H-transfer step from adsorbed CHCHCHCHCCHC to the Ru(10$\bar{1}$1) surface, CHCHCHCHCCHC* → CHCCHCHCCHC* + H* by rev-vdW-DF2 (remark: close to its periodic image, so may depend on the cell's size) => C-H bond length in the transition state (breaking bond) 1.55 Å, absolute value of the transition-state imaginary frequency, frozen slab 772 cm⁻¹, net QTAIM charge on the adsorbate in the transition state -1.41 e, zero-point energy contribution to the forward activation barrier -0.14 eV